Simulation summary

Calculations on the reaction in water in which HO2⁻ oxidizes the Ge-H bond of GeH2(SiH3)-H (a molecular model of SiGe) (3 additional explicit water molecules, 1 M etchant, single-step oxidation) with LC-ωPBE-D3(BJ)/SMD//B3LYP-D4 (remark: this method missed its lab check; the change with temperature is unreliable; B3LYP-D4 and ωB97M-V disagree, so the saddle may be misplaced; ωB97M-V's barriers for Ge and SiGe are far above those from measured etch rates) yield a log10 of the reaction rate per bond in 1/s from the Eyring equation at 80 °C with 1 M etchant of -12.2.
Calculations on the reaction TaHF2⁺(g) → TaHF(g) + F⁺(g) with ωB97M-V//ωB97X-D3(BJ) (remark: not checked against measurements; a ground state's spin is unsure) yield a D(0 K) of 16.25 eV.